DFT results

HfCl4 adsorbed on a full inhibitor layer of (dimethylamino)trimethylsilane (bound by SiMe3(NMe2) + H* → SiC3H9* + C2H7N; 2.7 per nm²), less one molecule per cell, on amorphous MoO3 with 4.1 OH per nm² (a model of molybdenum's native oxide) (1.46 nm² cell) was studied in transition-state theory on HSE06-D3(BJ)//r²SCAN+rVV10 (remark: not checked against measurements; one patch of a glass that a learned potential made; with estimated vibrations), where its molecular desorption activation energy from the local Arrhenius slope at 250 °C equals 1.04 eV, its log10(k_des/s⁻¹) for molecular desorption at 150 °C equals 4.6, its log10(k_des/s⁻¹) for molecular desorption at 250 °C equals 7.0 and its log10(k_des/s⁻¹) for molecular desorption at 350 °C equals 8.6.
Within transition-state theory on optB88-vdW//r²SCAN+rVV10, TiI4 adsorbed on bare (100) face of TiN (simulation cell cross-section 1.16 nm²) (remark: not checked against measurements) is found to have a molecular desorption activation energy from the local Arrhenius slope at 250 °C of 3.90 eV, a log10(k_des/s⁻¹) for molecular desorption at 150 °C of -28.0, a log10(k_des/s⁻¹) for molecular desorption at 250 °C of -19.1, a log10(k_des/s⁻¹) for molecular desorption at 350 °C of -13.1 and a log10(k_des/s⁻¹) for molecular desorption at 450 °C of -8.8.
Trimethoxy(propyl)silane adsorbed on OH-terminated a-WO3 (4.1 OH/nm²) as a model for tungsten native oxide (simulation cell cross-section 1.46 nm²) was studied in transition-state theory on optB88-vdW//r²SCAN+rVV10 (remark: not checked against measurements; one patch of a glass that a learned potential made), where its molecular desorption activation energy from the local Arrhenius slope at 250 °C equals 1.30 eV, its log10(k_des/s⁻¹) for molecular desorption at 150 °C equals 4.3, its log10(k_des/s⁻¹) for molecular desorption at 250 °C equals 7.3, its log10(k_des/s⁻¹) for molecular desorption at 350 °C equals 9.3 and its log10(k_des/s⁻¹) for molecular desorption at 450 °C equals 10.8.
HfCl4 adsorbed on a full inhibitor layer of benzotriazole (bound by benzotriazole + OH* → C6H4N3* + H2O; 2.1 per nm²), less one molecule per cell, on amorphous SiO2 surface with an OH density of 4.1 nm⁻² (simulation cell cross-section 1.45 nm²) was studied in transition-state theory on ωB97M-V//r²SCAN+rVV10 (remark: not checked against measurements; one patch of a glass that a learned potential made; the reference layer relaxed to a lower form; the slab has a lower form; with estimated vibrations), where its molecular desorption activation energy from the local Arrhenius slope at 250 °C equals 1.54 eV, its log10(k_des/s⁻¹) for molecular desorption at 150 °C equals -1.3, its log10(k_des/s⁻¹) for molecular desorption at 250 °C equals 2.2 and its log10(k_des/s⁻¹) for molecular desorption at 350 °C equals 4.6.
Tetrakis(dimethylamido)hafnium adsorbed on a full inhibitor layer of benzenethiol (bound by PhSH → C6H5* + S* + ½ H2; 1.9 per nm²), less one molecule per cell, on clean (0001) facet of Ru (simulation cell cross-section 1.57 nm²) was studied in transition-state theory on r²SCAN+rVV10 (remark: not checked against measurements; with estimated vibrations), where its molecular desorption activation energy from the local Arrhenius slope at 250 °C equals 1.88 eV, its log10 of the prefactor of molecular desorption in s⁻¹ at 250 °C equals 23.6, its log10(k_des/s⁻¹) for molecular desorption at 150 °C equals 1.2, its log10(k_des/s⁻¹) for molecular desorption at 250 °C equals 5.5 and its log10(k_des/s⁻¹) for molecular desorption at 350 °C equals 8.4.
Within transition-state theory on optB88-vdW//r²SCAN+rVV10, bis(ethylbenzene)molybdenum adsorbed on a full inhibitor layer of butanal (bound by butanal → C4H7O* + ½ H2; 5.9 per nm²), less one molecule per cell, on clean (110) facet of Mo (simulation cell cross-section 1.54 nm²) (remark: not checked against measurements; with estimated vibrations) is found to have a molecular desorption activation energy from the local Arrhenius slope at 250 °C of 0.76 eV, a log10(k_des/s⁻¹) for molecular desorption at 150 °C of 9.3, a log10(k_des/s⁻¹) for molecular desorption at 250 °C of 11.1 and a log10(k_des/s⁻¹) for molecular desorption at 350 °C of 12.3.
Within transition-state theory on r²SCAN+rVV10, pentakis(dimethylamido)tantalum adsorbed on Cu2O(100) with 5.6 bridging OH/nm² (model of native copper oxide) (simulation cell cross-section 1.43 nm²) (remark: not checked against measurements) is found to have a molecular desorption activation energy from the local Arrhenius slope at 250 °C of 1.15 eV, a log10 of the prefactor of molecular desorption in s⁻¹ at 250 °C of 18.8, a log10(k_des/s⁻¹) for molecular desorption at 150 °C of 5.1, a log10(k_des/s⁻¹) for molecular desorption at 250 °C of 7.8, a log10(k_des/s⁻¹) for molecular desorption at 350 °C of 9.5 and a log10(k_des/s⁻¹) for molecular desorption at 450 °C of 10.8.
Within transition-state theory on ωB97M-V//r²SCAN+rVV10, butylphosphonic acid adsorbed on amorphous TiO2 surface with an OH density of 4.1 nm⁻² (simulation cell cross-section 1.46 nm²) (remark: not checked against measurements; one patch of a glass that a learned potential made) is found to have a molecular desorption activation energy from the local Arrhenius slope at 250 °C of 2.10 eV, a log10(k_des/s⁻¹) for molecular desorption at 150 °C of -3.9, a log10(k_des/s⁻¹) for molecular desorption at 250 °C of 0.9, a log10(k_des/s⁻¹) for molecular desorption at 350 °C of 4.1 and a log10(k_des/s⁻¹) for molecular desorption at 450 °C of 6.4.